First-principles data

Within HSE06-D3(BJ) on r2SCAN+rVV10 geometries, a bilayer of HfSSe (Se-Hf-S from the bottom) on GaSe in AbbA AbC stacking (sites lettered from the bottom, anions in capitals, strained to a common lattice) (remark: not checked against measurements) is found to have a potential step (top vacuum minus bottom vacuum) of -7.5 mV.

Within optB86b-vdW, a bilayer of HfSSe (S-Hf-Se from the bottom) on HfSe2 in AbC BaC stacking (sites lettered from the bottom, anions in capitals, strained to a common lattice) (remark: not checked against measurements) is found to have a potential step (top vacuum minus bottom vacuum) of -60.9 mV, a rigid-layer shear mode frequency of 11.8 cm^-1 and an interlayer breathing mode frequency in the rigid-layer approximation of 27.9 cm^-1.

an antiparallel bilayer of H-WTe2 on HfS2 in AbC BaB stacking (sites lettered from the bottom, anions in capitals, strained to a common lattice) was studied in rev-vdW-DF2 (remark: not checked against measurements; rough, as the gap is nearly or fully closed), where its potential step (top vacuum minus bottom vacuum) equals 429.7 mV, its rigid-layer shear mode frequency equals 9.4 cm^-1 and its interlayer breathing mode frequency in the rigid-layer approximation equals 26.5 cm^-1.

a 3-layer stack of α-In2Se3-type In2S3 (fourfold side down) in AbBcA BcCaB CaAbC stacking (sites lettered from the bottom, anions in capitals) was studied in rev-vdW-DF2 (remark: not checked against measurements; rough, as the gap is nearly or fully closed), where its potential step (top vacuum minus bottom vacuum) equals -2785.6 mV and its 2D polarization P$_z$ (+z upward, normal to the layers) equals -24.664 pC/m.

a bilayer of ZrSSe (S-Zr-Se from the bottom) in AbC BaC stacking (sites lettered from the bottom, anions in capitals) was studied in rev-vdW-DF2 (remark: not checked against measurements), where its potential step (top vacuum minus bottom vacuum) equals -118.4 mV, its rigid-layer shear mode frequency equals 15.0 cm^-1 and its interlayer breathing mode frequency in the rigid-layer approximation equals 35.6 cm^-1.

Within rev-vdW-DF2, a vdW heterobilayer (top layer CdCl$_2$, bottom layer ZrSe$_2$, 0° twist, AbC BcA stacking) (sites lettered from the bottom, anions in capitals, strained to a common lattice) (remark: not checked against measurements) is found to have a potential step (top vacuum minus bottom vacuum) of 21.6 mV, a rigid-layer shear mode frequency of 12.7 cm^-1 and an interlayer breathing mode frequency in the rigid-layer approximation of 31.0 cm^-1.

Within HSE06-D3(BJ) on r2SCAN+rVV10 geometries, an AbC–BaaB-stacked antiparallel van der Waals heterobilayer of GaSe-type InS on ZrSe$_2$ (sites lettered from the bottom, anions in capitals, strained to a common lattice) (remark: not checked against measurements) is found to have a potential step (top vacuum minus bottom vacuum) of -54.4 mV.

Within HSE06-D3(BJ) on r2SCAN+rVV10 geometries, a bilayer of GaSe-type Ga2SSe (S-Ga-Ga-Se from the bottom) on GaSe in AbbA AbbA stacking (sites lettered from the bottom, anions in capitals, strained to a common lattice) (remark: not checked against measurements) is found to have a potential step (top vacuum minus bottom vacuum) of 236.0 mV.

monolayer ZrSSe on monolayer SnS$_2$, S-Zr-Se from the bottom, in the stacking halfway between AbC AbC and AbC BcA (sites lettered from the bottom, anions in capitals, strained to a common lattice) was studied in optB86b-vdW (remark: not checked against measurements), where its potential step (top vacuum minus bottom vacuum) equals 10.7 mV.

Within HSE06-D3(BJ) on r2SCAN+rVV10 geometries, a 5-layer stack of H-MoTe2 in AbA BcB CaC BcB AbA stacking (sites lettered from the bottom, anions in capitals) (remark: not checked against measurements) is found to have a potential step (top vacuum minus bottom vacuum) of 0.0 mV and a 2D polarization P$_z$ (+z upward, normal to the layers) of 0.000 pC/m.

monolayer SnSSe on monolayer SnSe$_2$, S-Sn-Se from the bottom, in the stacking halfway between AbC AbC and AbC BcA (sites lettered from the bottom, anions in capitals, strained to a common lattice) was studied in rev-vdW-DF2 (remark: not checked against measurements), where its potential step (top vacuum minus bottom vacuum) equals 230.4 mV.

Within rev-vdW-DF2, a bilayer of GaSe-type GaInS2 (S-In-Ga-S from the bottom) on GaSe in AbbA CbbC stacking (sites lettered from the bottom, anions in capitals, strained to a common lattice) (remark: not checked against measurements) is found to have a potential step (top vacuum minus bottom vacuum) of 232.4 mV, a rigid-layer shear mode frequency of 14.5 cm^-1 and an interlayer breathing mode frequency in the rigid-layer approximation of 25.5 cm^-1.